When ScGe (Cmcm) is calculated with PBE, the volume is 19.5 Å³/atom.